1. rhombohedral CuCmO2 (R-3m, rhombohedral): harmonic phonons (r2SCAN+U, with PBEsol+U's Born charges) highest r2SCAN+U phonon frequency 711 cm⁻¹